Computed values

otherwise H-saturated 4H-SiC(0001), reaction C2H2(g) → C2H2* (addition to dangling bonds; one C atom bonds to the bare site) at a bare Si atom, Si-H at a neighbouring site, 0.98 nm² periodic surface cell / transition-state theory on RPBE//r2SCAN+rVV10 (remark: r2SCAN+rVV10 missed its lab check on barriers) / log10 of the rate of crossing the barrier in s⁻¹ (from the gas at 1 Torr, per free site, 1100 °C): 3.0 / log10 of the rate of crossing the barrier in s⁻¹ (from the gas at 1 Torr, per free site, 1350 °C): 3.2 / log10 of the rate of crossing the barrier in s⁻¹ (from the gas at 1 Torr, per free site, 1600 °C): 3.4
α-cristobalite SiO2(101) with 4.9 single silanols per nm², reaction O-InMe2* + H2O → O-InMe(OH)* + CH4 (co-reactant's ligand exchange; following O-H* + InMe3 → O-InMe2* + CH4; the grafted In is bonded to one O and one OH of the surface), 1.63 nm² cell / transition-state theory on r2SCAN+rVV10 (remark: this method missed its lab check on barriers) / log10 of the rate of crossing the barrier in s⁻¹ (from the gas at 1 Torr, per free site, 100 °C): -1.3 / log10 of the rate of crossing the barrier in s⁻¹ (from the gas at 1 Torr, per free site, 200 °C): -0.6 / log10 of the rate of crossing the barrier in s⁻¹ (from the gas at 1 Torr, per free site, 300 °C): -0.1 / log10 of the rate of crossing the barrier in s⁻¹ (from the gas at 1 Torr, per free site, 400 °C): 0.2 / log10 of the rate constant of crossing the barrier in s⁻¹ (from the adsorbed state, 100 °C): 0.0 / log10 of the rate constant of crossing the barrier in s⁻¹ (from the adsorbed state, 200 °C): 2.9
hydroxylated bixbyite In2O3(111), with 3.4 bridging OH per nm², reaction O-InMe2* + H2O → O-InMe(OH)* + CH4 (co-reactant's ligand exchange; following O-H* + InMe3 → O-InMe2* + CH4; the grafted In is bonded to one O and one OH of the surface), 1.78 nm² cell / transition-state theory on ωB97M-V//r2SCAN+rVV10 (remark: r2SCAN+rVV10 missed its lab check on barriers; a higher saddle may lie on the way; the barrier may be largely the molecule's release from another site) / log10 of the rate of crossing the barrier in s⁻¹ (from the gas at 1 Torr, per free site, 200 °C): -3.9 / log10 of the rate of crossing the barrier in s⁻¹ (from the gas at 1 Torr, per free site, 300 °C): -2.8 / log10 of the rate of crossing the barrier in s⁻¹ (from the gas at 1 Torr, per free site, 400 °C): -2.0 / log10 of the rate constant of crossing the barrier in s⁻¹ (from the adsorbed state, 100 °C): -7.6 / log10 of the rate constant of crossing the barrier in s⁻¹ (from the adsorbed state, 200 °C): -3.2 / log10 of the rate constant of crossing the barrier in s⁻¹ (from the adsorbed state, 300 °C): -0.3
clean Si(001)-2×1, with one Sb atom just under the site, reaction Si2H6(g) → Si2H5* + H* (dissociative adsorption) at the two atoms of one dimer (bare Si and bare Si), 2.36 nm² cell / transition-state theory on r2SCAN+rVV10 (remark: this method missed its lab check on barriers; its electronic state is in doubt) / log10 of the rate of crossing the barrier in s⁻¹ (from the gas at 1 Torr, per free site, 400 °C): 3.0 / log10 of the rate of crossing the barrier in s⁻¹ (from the gas at 1 Torr, per free site, 600 °C): 2.7 / log10 of the rate of crossing the barrier in s⁻¹ (from the gas at 1 Torr, per free site, 800 °C): 2.6 / log10 of the rate of crossing the barrier in s⁻¹ (from the gas at 1 Torr, per free site, 1000 °C): 2.5 / log10 of the rate constant of crossing the barrier in s⁻¹ (from the adsorbed state, 400 °C): 9.8 / log10 of the rate constant of crossing the barrier in s⁻¹ (from the adsorbed state, 600 °C): 10.3
otherwise H-covered Ge(110), reaction SiH2I2(g) → SiH2I* + I* (dissociative adsorption) at two bonded surface atoms (bare Ge and bare Ge), 1.36 nm² cell / transition-state theory on HSE06-D3(BJ)//r2SCAN+rVV10 with a ωB97M-V cluster correction (remark: r2SCAN+rVV10 missed its lab check on barriers) / log10 of the rate of crossing the barrier in s⁻¹ (from the gas at 1 Torr, per free site, 300 °C): 3.5 / log10 of the rate of crossing the barrier in s⁻¹ (from the gas at 1 Torr, per free site, 400 °C): 3.0 / log10 of the rate of crossing the barrier in s⁻¹ (from the gas at 1 Torr, per free site, 500 °C): 2.6 / log10 of the rate constant of crossing the barrier in s⁻¹ (from the adsorbed state, 300 °C): 9.9 / log10 of the rate constant of crossing the barrier in s⁻¹ (from the adsorbed state, 400 °C): 10.2 / log10 of the rate constant of crossing the barrier in s⁻¹ (from the adsorbed state, 500 °C): 10.4
Si(111), with one H on each top Si atom, reaction Si-H* + HfCl4 → Si-HfCl3* + HCl (ligand exchange on a hydrogen-ended surface), 1.15 nm² cell / transition-state theory on rev-vdW-DF2//r2SCAN+rVV10 (remark: not checked against measurements) / log10 of the rate of crossing the barrier in s⁻¹ (from the gas at 1 Torr, per free site, 100 °C): -21.2 / log10 of the rate of crossing the barrier in s⁻¹ (from the gas at 1 Torr, per free site, 200 °C): -16.4 / log10 of the rate of crossing the barrier in s⁻¹ (from the gas at 1 Torr, per free site, 300 °C): -13.3 / log10 of the rate of crossing the barrier in s⁻¹ (from the gas at 1 Torr, per free site, 400 °C): -11.0 / log10 of the rate constant of crossing the barrier in s⁻¹ (from the adsorbed state, 100 °C): -13.8 / log10 of the rate constant of crossing the barrier in s⁻¹ (from the adsorbed state, 200 °C): -8.2
hydrogen-terminated Si(001)-2×1 surface with one germanium atom just beneath the reaction site, reaction Si3H8(g) + H* → SiH3* + Si2H6(g) (exchange with a surface group; the molecule's Si atom gives one of its own H atoms to the leaving group, and takes the surface's) at a surface Si atom, surface supercell of 2.36 nm² / transition-state theory on RPBE//r2SCAN+rVV10 (remark: not checked against measurements; a higher saddle may lie on the way; a lower path may exist) / log10 of the rate of crossing the barrier in s⁻¹ (from the gas at 1 Torr, per free site, 400 °C): -14.2 / log10 of the rate of crossing the barrier in s⁻¹ (from the gas at 1 Torr, per free site, 600 °C): -10.6 / log10 of the rate of crossing the barrier in s⁻¹ (from the gas at 1 Torr, per free site, 800 °C): -8.4 / log10 of the rate of crossing the barrier in s⁻¹ (from the gas at 1 Torr, per free site, 1000 °C): -6.8
otherwise clean (001) surface of GaAs in the β2(2×4) structure, reaction PH3(g) + CH3* → PH2* + CH4(g) (exchange with a surface group; the molecule's H atom bonds to the surface group's C atom, and the rest of the molecule stays on the surface) at a surface Ga atom at the trench's edge, As-H at a neighbouring site, 2.55 nm² periodic surface cell / transition-state theory on ωB97M-V//r2SCAN+rVV10 (remark: not checked against measurements) / log10 of the rate of crossing the barrier in s⁻¹ (from the gas at 1 Torr, per free site, 400 °C): -5.9 / log10 of the rate of crossing the barrier in s⁻¹ (from the gas at 1 Torr, per free site, 550 °C): -4.4 / log10 of the rate of crossing the barrier in s⁻¹ (from the gas at 1 Torr, per free site, 700 °C): -3.3 / log10 of the rate constant of crossing the barrier in s⁻¹ (from the adsorbed state, 400 °C): -1.0 / log10 of the rate constant of crossing the barrier in s⁻¹ (from the adsorbed state, 550 °C): 1.4 / log10 of the rate constant of crossing the barrier in s⁻¹ (from the adsorbed state, 700 °C): 3.0
fluorinated m-HfO2(-111) with 18.3 F/nm², ligand transfer F* + BCl3 → Cl* + BFCl2, which hands Cl to a top Hf atom (originally bonded to 5 F and 3 O; already with 1 Cl in place of as many F), cell area 1.31 nm² / transition-state theory on HSE06-D3(BJ)//r2SCAN+rVV10 (remark: r2SCAN+rVV10 missed its lab check on barriers; a lower path may exist; a surface atom is also pulled from its site; the starting surface has a lower form; the surface is metastable, as it has a lower form) / log10 of the rate of crossing the barrier in s⁻¹ (from the gas at 1 Torr, per free site, 150 °C): -4.6 / log10 of the rate of crossing the barrier in s⁻¹ (from the gas at 1 Torr, per free site, 250 °C): -3.5 / log10 of the rate of crossing the barrier in s⁻¹ (from the gas at 1 Torr, per free site, 350 °C): -2.7 / log10 of the rate constant of crossing the barrier in s⁻¹ (from the adsorbed state, 150 °C): 0.8 / log10 of the rate constant of crossing the barrier in s⁻¹ (from the adsorbed state, 250 °C): 2.9 / log10 of the rate constant of crossing the barrier in s⁻¹ (from the adsorbed state, 350 °C): 4.3
Ru(0001), with a quarter layer of O in hcp hollows (2×2), etch step HF(g) → F (on 1 Ru) + H (on 1 O) (HF splitting its H-F bond, starting over Ru and O), cell area 1.01 nm² / transition-state theory on RPBE//r2SCAN+rVV10 (remark: not checked against measurements) / log10 of the rate of crossing the barrier in s⁻¹ (from the gas at 1 Torr, per free site, 600 °C): 1.7
pristine TiN(100) surface, etch step *NH + HBr(g) → Br (on 1 Ti) + *NH-H (HBr splitting its H-Br bond; once the site has reacted with 1 HBr), cell area 1.16 nm² / transition-state theory on rev-vdW-DF2//r2SCAN+rVV10 (remark: not checked against measurements) / log10 of the rate of crossing the barrier in s⁻¹ (from the gas at 1 Torr, per free site, 250 °C): 3.5 / log10 of the rate of crossing the barrier in s⁻¹ (from the gas at 1 Torr, per free site, 600 °C): 3.3 / log10 of the rate constant of crossing the barrier in s⁻¹ (from the adsorbed state, 25 °C): 3.5 / log10 of the rate constant of crossing the barrier in s⁻¹ (from the adsorbed state, 250 °C): 7.6 / log10 of the rate constant of crossing the barrier in s⁻¹ (from the adsorbed state, 600 °C): 9.8
bare monoclinic WO3(001), etch step NF3(g) → 2 F (each on 1 W) + NF (on 1 O) (NF3 breaking its N-F bond), 1.08 nm² cell / transition-state theory on HSE06-D3(BJ)//r2SCAN+rVV10 (remark: not checked against measurements) / log10 of the rate of crossing the barrier in s⁻¹ (from the gas at 1 Torr, per free site, 25 °C): -18.4 / log10 of the rate of crossing the barrier in s⁻¹ (from the gas at 1 Torr, per free site, 250 °C): -10.0 / log10 of the rate of crossing the barrier in s⁻¹ (from the gas at 1 Torr, per free site, 600 °C): -5.3 / log10 of the rate constant of crossing the barrier in s⁻¹ (from the adsorbed state, 25 °C): -11.9 / log10 of the rate constant of crossing the barrier in s⁻¹ (from the adsorbed state, 250 °C): -1.5 / log10 of the rate constant of crossing the barrier in s⁻¹ (from the adsorbed state, 600 °C): 4.1
amorphous Si3N4 with 4.3 F and 4.3 NH per nm², etch step (*N)SiF3 + H2O(g) → *NH + SiF3(OH)(g) (H2O breaking the last Si-N back bond; once the site has reacted with 2 HF), at the Si that starts bonded to F at 1.57, F at 1.57, F at 1.58 and N at 1.68 Å, whose 1.68 Å bond breaks, 1.16 nm² cell / transition-state theory on HSE06-D3(BJ)//r2SCAN+rVV10 (remark: r2SCAN+rVV10 missed its lab check on barriers; a higher saddle may lie on the way; its edge-sharing tetrahedra may be unusually reactive; one patch of a glass that a learned potential made; one site of one small amorphous model; the reference surface relaxed to a lower form; the surface is metastable, as it has a lower form) / log10 of the rate of crossing the barrier in s⁻¹ (from the gas at 1 Torr, per free site, 25 °C): -10.3 / log10 of the rate of crossing the barrier in s⁻¹ (from the gas at 1 Torr, per free site, 250 °C): -5.2 / log10 of the rate of crossing the barrier in s⁻¹ (from the gas at 1 Torr, per free site, 600 °C): -2.3 / log10 of the rate constant of crossing the barrier in s⁻¹ (from the adsorbed state, 25 °C): -9.8 / log10 of the rate constant of crossing the barrier in s⁻¹ (from the adsorbed state, 250 °C): -0.4 / log10 of the rate constant of crossing the barrier in s⁻¹ (from the adsorbed state, 600 °C): 4.5
GaP(001)-2×2:H, reaction AsH3(g) + H* → AsH2* + H2(g) (exchange with a surface group; the molecule's H atom bonds to the surface group's H atom, and the rest of the molecule stays on the surface) at a surface P atom, one hydrogen atom per dimer, 1.18 nm² surface cell / transition-state theory on r2SCAN+rVV10 (remark: not checked against measurements) / log10 of the rate of crossing the barrier in s⁻¹ (from the gas at 1 Torr, per free site, 400 °C): -5.7 / log10 of the rate of crossing the barrier in s⁻¹ (from the gas at 1 Torr, per free site, 550 °C): -4.1 / log10 of the rate of crossing the barrier in s⁻¹ (from the gas at 1 Torr, per free site, 700 °C): -3.0 / log10 of the rate constant of crossing the barrier in s⁻¹ (from the adsorbed state, 400 °C): 2.2 / log10 of the rate constant of crossing the barrier in s⁻¹ (from the adsorbed state, 550 °C): 3.9